DFT results

Q: What does PBEsol give for a (0001)-oriented hexagonal Co4Ni3 surface (P63/m) (slab thickness = 9.9 Å)?
A: The surface energy per unit area is 2.46 J/m^2.

Q: What does PBEsol give for a (010)-oriented monoclinic Sn5Se6 surface (C2/m) (slab thickness = 18.4 Å)?
A: The surface energy per unit area is 0.51 J/m^2.

Q: What does r2SCAN+SOC give for the (001) surface of Np (Pnma) (3.5 Å film) (remark: doubtful: it includes the strain energy of another functional's geometry)?
A: The surface energy per unit area is 2.48 J/m^2.

Q: What does r2SCAN+D3(BJ)-ATM give for a (001)-oriented orthorhombic Lu2TiO5 surface (Cmcm) (slab thickness = 10.3 Å)?
A: The surface energy per unit area is 1.66 J/m^2.

Task: estimate the PBEsol result for a (110)-oriented tetragonal ZrNb3C2N2 surface (P4/mmm) (slab thickness = 8.9 Å).
Answer: surface energy per unit area 1.57 J/m^2

Task: estimate the PBEsol result for a (0001)-oriented rhombohedral Ti3In2 surface (R-3m) (slab thickness = 14.6 Å).
Answer: surface energy per unit area 1.89 J/m^2

Q: What does r2SCAN+SOC give for a (100)-oriented tetragonal Nb2IrSi2 surface (P4/mbm) (slab thickness = 12.2 Å)?
A: The surface energy per unit area is 2.42 J/m^2.

Task: estimate the HSE06 result for a (100)-oriented tetragonal Ir3Zn surface (I4/mmm) (slab thickness = 5.7 Å) (remark: doubtful: it includes the strain energy of another functional's geometry).
Answer: surface energy per unit area 2.77 J/m^2

Task: estimate the r2SCAN+SOC result for a (11-20)-oriented trigonal ordered Sr0.5Ca0.5AuZn surface (P-3m1) (slab thickness = 9.0 Å) (remark: doubtful: it includes the strain energy of another functional's geometry).
Answer: surface energy per unit area 0.85 J/m^2

Task: estimate the r2SCAN result for a (10-11)-oriented α2-Ti3Al surface (slab thickness = 13.5 Å).
Answer: surface energy per unit area 2.26 J/m^2

Task: estimate the HSE06 result for a (10-10)-oriented trigonal Mg6Pt2Ag surface (P-3m1) (slab thickness = 4.0 Å) (remark: doubtful: it includes the strain energy of another functional's geometry).
Answer: surface energy per unit area 0.90 J/m^2

Q: What does MACE-MPA-0 (machine-learned potential) give for a (010)-oriented orthorhombic LiSrAs surface (Pnma) (slab thickness = 9.0 Å)?
A: The surface energy per unit area is 0.69 J/m^2.

Task: estimate the r2SCAN result for a (100)-oriented orthorhombic Zr2TiN surface (Immm) (slab thickness = 4.9 Å).
Answer: surface energy per unit area 2.27 J/m^2

Task: estimate the HISS result for a (100)-oriented tetragonal Ru2CoAl3 surface (P4/nmm) (slab thickness = 10.4 Å) (remark: doubtful: it includes the strain energy of another functional's geometry).
Answer: surface energy per unit area 2.69 J/m^2

Q: What does PBEsol give for a (100)-oriented monoclinic ordered Rb0.2K0.8F surface (C2/m) (slab thickness = 11.0 Å)?
A: The surface energy per unit area is 0.56 J/m^2.

Q: What does r2SCAN give for a (001)-oriented tetragonal Sc2NiAl4Ge2 surface (I4/mmm) (slab thickness = 9.3 Å)?
A: The surface energy per unit area is 1.12 J/m^2.

Task: estimate the r2SCAN+D3(BJ) result for a (010)-oriented orthorhombic ordered Hf0.5Zr0.5Ge surface (Pmc21) (slab thickness = 10.7 Å).
Answer: surface energy per unit area 2.51 J/m^2

Task: estimate the r2SCAN result for the (11-20) surface of Sc4GaGeC2 (P-6m2) (6.5 Å film).
Answer: surface energy per unit area 1.39 J/m^2

Q: What does PET-OMat-S (machine-learned potential) give for the (001) surface of CrCo2 (Cmcm) (3.9 Å film)?
A: The surface energy per unit area is 2.61 J/m^2.

Task: estimate the r2SCAN result for a (100)-oriented orthorhombic WSi2C3 surface (Imm2) (slab thickness = 7.6 Å).
Answer: surface energy per unit area 1.98 J/m^2

Q: What does PBEsol give for a (110)-oriented tetragonal NbNiAl2 surface (P4/mmm) (slab thickness = 8.0 Å)?
A: The surface energy per unit area is 1.99 J/m^2.

Q: What does PBEsol give for the (110) surface of CsK2Sb (Fm-3m) (9.1 Å film)?
A: The surface energy per unit area is 0.30 J/m^2.

Task: estimate the HSE06 result for a (110)-oriented tetragonal Fe3Co2 surface (P4/mmm) (slab thickness = 7.9 Å) (remark: doubtful: it includes the strain energy of another functional's geometry).
Answer: surface energy per unit area 2.52 J/m^2

Q: What does PBEsol give for a (10-10)-oriented rhombohedral Sc4RuCu2Ga surface (R-3m) (slab thickness = 6.6 Å)?
A: The surface energy per unit area is 1.75 J/m^2.